Formula  Symmetry  Theory  Energetic preference for ferromagnetism over the lowest-lying alternative ordering [meV per magnetic atom]
MgVO$_{2}$  Fd-3m  r²SCAN  -315